{"formula": "otherwise clean Si(001)-2×1 under +1.5% in-plane strain", "case": "reaction H* + H* → H2(g) (recombinative desorption) at the two atoms of one dimer (Si-H and Si-H), surface cell area 2.44 nm²", "xc": "HSE06-D3(BJ)//r2SCAN+rVV10", "remark": "r2SCAN+rVV10 missed its lab check on barriers", "forward reaction barrier, E_a,fwd [eV]": 2.45, "reverse reaction barrier relative to the adsorbed product state [eV]": 0.46}
{"formula": "methylated amorphous SiO2 as a model for SiOCH, with 2.8 Si–CH3 nm⁻² and 1.4 OH nm⁻²", "case": "reaction C3H9Si* + H2O → C3H10OSi + H* at a full inhibitor layer of (dimethylamino)trimethylsilane (bound by SiMe3(NMe2) + H* → SiC3H9* + C2H7N; 0.7 per nm²), 1.45 nm² surface unit cell", "xc": "ωB97M-V//r2SCAN+rVV10", "remark": "r2SCAN+rVV10 missed its lab check on layers' densities and losses; one patch of a glass that a learned potential made; the slab may have a lower form", "activation barrier from the adsorbed state [eV]": 1.47, "E_TS relative to the separated reactants [eV]": 1.15, "reaction energy before product desorption, relative to the separated reactants [eV]": -0.38, "ΔE_r for non-interacting reactants going to non-interacting products [eV]": 0.54, "by-product desorption energy [eV]": 0.92}